Calculated properties

crystal, case, method, remark, shortest H_ads–Ta_surf bond distance [angstrom]
"AlHMe2 adsorbed on bare cubic TaN(100), distorted", "adsorbed as the whole molecule, 0.65 per square nanometre", vdW-DF2, "the thin slab distorts; the surface is metastable, as it has a lower form", 1.94